First-principles data

slab model of the orthorhombic Pbcn ZrO2 (100) surface (free-standing, 6 cation layers), hkl for a 5.0 × 5.6 × 5.2 Å cell, ε_biax = +3%, bare / HSE06 on r2SCAN+rVV10 geometries (remark: not checked against measurements; the Pbcn crystal isn't quite a minimum) / surface energy (mean of both faces, relative to the equally strained crystal) 1.64 J/m2 / energy relative to the bulk monoclinic (P21/c) phase without strain 639.8 meV per cation / magnitude of the difference between its faces' vacuum levels 0.00 eV
isolated slab with 6 metal-atom layers built from bulk P21/c HfO2 in the (010) orientation, with 1 adsorbed HF per face in a 26 Å² surface unit cell / r2SCAN+rVV10 (remark: not checked against measurements) / surface energy (mean of both faces, relative to the crystal and free HF at 0 K) 0.52 J/m2 / energy relative to the bulk monoclinic (P21/c) phase and free HF at 0 K 142.1 meV per cation / energy change from the bare film (per HF taken up, negative if favorable) -2.101 eV